Formula & Space group & System & Theory & Remark & Result & measured \\
\hline
rock salt Al0.83Sc0.17N with In on 8.33% of the cation sites & - & stress-free, one quasi-random Al36Sc8In4N48 cell & HSE06 on r²SCAN+rVV10 geometries & the same calculation in r2SCAN+rVV10 missed its lab check & total energy difference with respect to the wurtzite phase 280.7 meV per formula unit & - \\
gas-phase reaction CoCl2(tmeda) + H2O → CoCl(OH)(tmeda) + HCl & - & tmeda: tetramethylethylenediamine & ωB97M-V//PBE0-D3(BJ) & not checked against measurements & enthalpy change of the reaction at 298 K 100.1 kJ mol⁻¹; Gibbs free energy of reaction at 298 K and 1 bar 99 kJ mol⁻¹; Gibbs free energy of reaction at 500 K and 1 bar 97 kJ mol⁻¹; Gibbs free energy of reaction at 700 K and 1 bar 95 kJ mol⁻¹ & - \\
AlN & - & Si-on-N substitution (Si$_{\mathrm{N}}$), M$_{tot}$ = 0 μ_B at q = +5, M$_{tot}$ = 1 μ_B at q = +4, metastable state at q = +4 & HSE06 & the same atoms are lower as another defect; it has rearranged away from the named sites; one charge is never the lowest (negative U); an unsure charge correction & E(+5/+4) - E$_{VBM}$ 2.06 eV; E$_{CBM}$ - E(+5/+4) 3.54 eV & - \\
low-density non-crystalline InGaZnO$_{4}$ (mass density 5.24 g/cm³) & - & In atom (with a share of the trapped electrons; neighbours O at 2.16, 2.19, 2.29 and 2.33 Å; nearest metal Ga at 2.70 Å; 4.15 Å from the defect) at interstitial H (charge -1; as a hydroxyl; nearest metals In at 2.4 Å, In at 2.5 Å, Zn at 2.6 Å, Zn at 2.8 Å and Ga at 3.1 Å) & HSE06 ΔSCF on r²SCAN geometries & not checked against measurements; a learned potential made the glass; metals trap two of the electrons, and in HSE06 such forms are almost never as stable as charge +1; includes a lasting rearrangement of the glass; without the cell's charged background, about 0.2 eV higher per unit of positive charge & In 3d BE shift vs. mean In BE of the defect-free film -0.50 eV & - \\
bare Pt(111) & - & reaction [C6H15O3Si]* + MoO2Cl2 → Cl* + [C6H15O3Si]MoO2Cl* at a full inhibitor layer of trimethoxy(propyl)silane (bound by Si(nPr)(OMe)3 → SiC6H15O3* + ½ H2; 1.8 per nm²), 1.67 nm² cell & rev-vdW-DF2//r²SCAN+rVV10 & not checked against measurements & ΔE, separated reactants → adsorbed products -0.60 eV & - \\
V atom dissolved interstitially in amorphous W$_{2}$N & - & largest-void insertion with ionic relaxation, mean of the per-site values & PBEsol on r²SCAN geometries & not checked against measurements; a learned potential made the glass; the glass settled further at some sites & incorporation energy with respect to bulk V -0.97 eV & - \\
polar orthorhombic (Pca21) HfO$_{2}$ with La on 12.5% of the cation sites and compensating vacancies on 3.12% of the O sites & - & zero stress, one Hf$_{28}$La$_{4}$O$_{62}$ special quasirandom structure (SQS) & r²SCAN & not checked against measurements & unit-cell dimension a 5.289 Å; unit-cell edge b 5.107 Å; unit-cell dimension along the c axis 5.160 Å & - \\
the reaction Ti(N(CH3)2)4* + H* → Ti(N(CH3)2)3* + HN(CH3)2* on Al-terminated Al3Ti(110) & - & - & rev-vdW-DF2 & this method missed its lab check; only an estimate, as no saddle converged & ΔE‡ from the separately adsorbed reactants 0.96 eV & - \\
a-InZnO (In:Zn = 5:1) & - & Zn atom (bonded to 5 O at 1.98 to 2.24 Å), undefected host, quenched structure no. 1 & r²SCAN with semicore states & such values missed their lab check; a learned potential made the glass & ⁶⁷Zn quadrupole coupling constant (C_Q) -18.4 MHz & - \\
gas-phase dissociation SiEt2 → SiEt + C2H5 & - & - & r²SCAN-D4//ωB97X-D3(BJ) & not checked against measurements & D_0 2.70 eV & - \\
a-InGaO (In:Ga = 2:1) & - & In atom (with a share of the trapped electrons; neighbours O at 2.15, 2.23, 2.24, 2.27 and 2.31 Å; nearest metal In at 2.79 Å; 1.99 Å from the defect) at an O vacancy (charge 0; the missing O was bonded to 3 In and 1 Ga; nearest metals In at 1.7 Å, In at 2.0 Å, Ga at 2.2 Å, In at 2.7 Å and Ga at 3.3 Å) & HSE06 on r²SCAN geometries & such values missed their lab check, which had only other elements; a learned potential made the glass; includes a lasting rearrangement of the glass & C_Q(¹¹⁵In) -131 MHz; quadrupolar asymmetry parameter η$_{Q}$ 0.49 & - \\
wurtzite AlN with Lu on 16.7% of the cation sites & - & (0001) film at -3% biaxial strain, one quasi-random Al40Lu8N48 cell, single domain & r²SCAN & the same calculation in r2SCAN+rVV10 missed its lab check & effective piezoelectric coefficient d$_{33}$,f of a clamped film along the film normal 2.99 pm/V & - \\
gaseous BCl2NH2 & - & - & ωB97X-D3(BJ) & - & magnitude of the dipole moment 2.80 D & - \\
substitutional W at the Si site 0.6 Å below the Co/Si-terminated CoSi(100) surface & - & - & r²SCAN+rVV10 on rescaled rev-vdW-DF2 geometries & the same calculation in rev-vdW-DF2 missed its lab check on pure metals; the slab may have a lower magnetic state & seg. energy (ref. like site at depth 4.4 Å, negative favors this site) -0.48 eV & - \\
W & Im-3m & in tension along [111], other stresses relaxed & r²SCAN & this method missed its lab check & ideal strength in tension (first peak of the true stress vs. strain curve) 42.9 GPa; ideal strength to Young's modulus ratio 0.105 & - \\
shorted BaTiO$_{3}$-based FeCAP (P4mm phase, (001) orientation) with Al(001) electrodes & - & 17 cation planes thick, ending in TiO2, fcc Al strained to fit the film, abrupt single-domain model & TASK on r²SCAN+rVV10 geometries & the same calculation in r2SCAN+rVV10 missed its lab check; carriers spilled into the film in r2SCAN+rVV10, so barriers and fields reflect a pinned band edge, not the interface; includes any change in the interface's bonding & Φ$_{n}$(P away from electrode) − Φ$_{n}$(P toward electrode) 0.00 eV & - \\
5-atom W cluster on TiN(111), with a full layer of O in the places of the next N, and H on one O in three & - & energetically best mounded or standing shape & r²SCAN+rVV10 & an idealized termination & shortest W-W internuclear distance in the cluster 2.35 Å; shortest bond length to surface O 2.07 Å; Bader net charge on the supported cluster (positive = electron-deficient) 1.59 e; Σm_Hirshfeld over the cluster atoms (spin only) 0.0 Bohr magnetons; adhesion energy of the cluster to the support, without cluster relaxation energy (positive = attractive) 5.06 eV & - \\
a-InGaO (In:Ga = 3:1) & - & H atom (neighbours In at 1.77 Å (which has 5 O), In at 2.18 Å (5 O); nearest O at 2.21 and 2.58 Å) at interstitial H (charge -1; as H on metal; nearest metals In at 1.8 Å, In at 2.2 Å, In at 2.5 Å, In at 3.0 Å and In at 3.1 Å) & HSE06 on r²SCAN geometries & such values missed their lab check, which had only other elements; a learned potential made the glass; usually not the lowest form at this charge & C_Q(²H) 0.046 MHz; quadrupolar asymmetry parameter η$_{Q}$ 0.30 & - \\
reaction 0.7234 W(s) + O2(g) → 0.04255 W17O47(s) & - & - & rev-vdW-DF2 & not checked against measurements & ZPE-uncorrected reaction energy (electronic energies only) -6.19 eV; reaction free energy at 200 °C with each gas at 1 bar -5.28 eV; reaction free energy at 300 °C with each gas at 1 bar -5.10 eV; reaction free energy at 400 °C with each gas at 1 bar -4.92 eV & - \\
diamond cubic Si & Fd-3m & In on Si's site next to interstitial Si, charge 0, spin 1/2, about Cs symmetry, nucleus: Si with 4 Si at 2.35 to 2.40 Å, 2.73 Å from the atom with the most spin & DD-PBE0 on HSE06 geometries & probably depends on the cell's size & Voronoi spin population of the atom 0.030 electrons & - \\
Pt2Al3 & P-3m1 & Pt-Al divacancy & PBEsol + transition-state theory with r²SCAN vibrations & the same calculation in r2SCAN missed its lab check on diffusion in compounds; a lower path may exist & log₁₀(D$_{d}$ / cm² s⁻¹) of the defect itself at 300 °C, perpendicular to the c axis -14.4 & - \\
2H-WSe$_{2}$ & - & Ni in an interstitial position (Ni$_{\mathrm{i}}$) & r²SCAN+rVV10 & - & closest nickel–selenium distance, charge state +1 2.24 Å & - \\
MoSi$_{2}$ & - & (4 3 -1) free surface, C11b structure, unreconstructed, vicinal to (110), lowest-energy edge termination in PBEsol at midway chemical potentials, whose least coordinated atom is Si with 5 neighbours, stoichiometric & LDA on rescaled PBEsol geometries & not checked against measurements & γ$_{surf}$ 2.62 J/m^2 & - \\
amorphous In-Ga-Zn-O (In:Ga:Zn = 4:2:3) & - & O atom (bonded to 2 In and 2 Ga; 3.52 Å from the defect) at an O vacancy holding two H (charge +2; as one H on metal and a hydroxyl; the missing O was bonded to 3 In and 1 Zn; nearest metals In at 2.0 Å, Zn at 2.1 Å, In at 2.3 Å, In at 2.7 Å and Ga at 3.1 Å) & HSE06 on r²SCAN geometries & such values missed their lab check; a learned potential made the glass & ¹⁷O QCC (C_Q) 3.18 MHz & - \\
cubic NiAl & Pm-3m, No. 221 & unsupported (110) film with a thickness of 0.2 nm, made, 1 monolayer & r²SCAN & this method missed its lab check on elements' work functions & workfunction ϕ 4.82 eV & - \\
isolated slab with 5 metal-atom layers built from bulk P42/nmc ZrO$_{2}$ in the (101) orientation & - & planes indexed using lattice constants 3.6, 3.6, 5.2 Å, after adsorption of 5 H$_{2}$O on each face of the 45 Å² cell & PBEsol on r²SCAN+rVV10 geometries & not checked against measurements; some molecules are loosely bound and turn easily; sensitive to the arrangement of H & magnitude of the vacuum-level offset between the two faces 1.21 eV & - \\
WSi2 & I4/mmm & randomly placed Si vacancies, 3.2 per 100 lattice sites, or 5% of the Si sites, atoms at rest, averaged over directions & LDA + Kubo-Greenwood on PBEsol geometries & not checked against measurements; the host has few or slow carriers, so it may be off severalfold & ρ$_{res}$ 98.8 μΩ-cm; residual electrical resistivity normalized by defect concentration 31 μΩ cm per % of sites & - \\
bare ruthenium(0001) & - & reaction MoCp2H2 → C10H11Mo* + H* (by C-H scission; MoCp2H2 = bis(cyclopentadienyl)dihydridomolybdenum), 1.01 nm² supercell & r²SCAN+rVV10 & this method missed its lab check on barriers; crowded by its periodic images & E$_{TS}$ relative to the separated reactants -3.42 eV & - \\
the reaction MoOBr2* → MoOBr* + Br* on Mo(110) & - & - & r²SCAN+rVV10//rev-vdW-DF2 & the same calculation in rev-vdW-DF2 missed its lab check & activation barrier relative to the adsorbed reactant 0.18 eV & - \\
rock-salt TiC(001) / hcp Ru(0001) junction & - & bottom-up sequence, lattice matching 10:15 (surface cells), largest strain 1.3%, in-plane rotation of close-packed rows 4° per successive crystal & r²SCAN & an idealized interface & interlayer spacing (between the lower TiC and the upper Ru) 2.10 Å; closest C–Ru contact between the TiC below and the ruthenium above 2.07 Å; closest Ti–Ru contact between the TiC below and the ruthenium above 2.46 Å & - \\
(3 0 1)-oriented tetragonal Pt$_{2}$Si surface & I4/mmm, No. 139 & outer planes as cut: Pt/Pt/Si/Pt at depths of 0.0/0.6/1.0/1.3 Å, axes: 4.0 × 4.0 × 6.0 Å & rev-vdW-DF2 & not checked against measurements & vacuum work function 5.07 eV & Pt2Si (I4/mmm): work function = 5.6 eV (approximate mid-value of reported values) \\
gaseous SiH2(thf) & - & name: dihydrido(tetrahydrofuran)silicon & ωB97M-V without VV10//ωB97X-D3(BJ) & - & permanent electric dipole moment 5.89 D & - \\